Computed values

At the r2SCAN level, Cr at the coincidence interface of Rh(111) with Al-terminated α-Al2O3(0001) (one solute atom per 0.75 nm², matched at 3:1 surface cells, rotated by 30°, Al2O3 strained by -2.2% and -2.2%) (remark: this method missed its lab check; an idealized interface, with no sites tried inside the Al2O3; the cell's two interfaces act on each other across the thin layer; the host has moments that may be an artifact) shows a Rice-Wang change in the work of separation per solute atom (negative if embrittling) (solute on the Rh fracture surface) of -0.04 eV and a change in the work of separation per area (solute on the Rh fracture surface) of -0.01 J/m².